{"compound": "ZrBeBC", "space_group": "P-3m1", "method": "phonons alone in r2SCAN, at 300 K", "r2SCAN electron mean free path at 300 K [nm]": 7.0}
{"compound": "Sr3NdO4", "space_group": "P2/c", "method": "r2SCAN+rVV10, from the optical spectrum", "conduction-electron plasma energy [eV]": 3.69}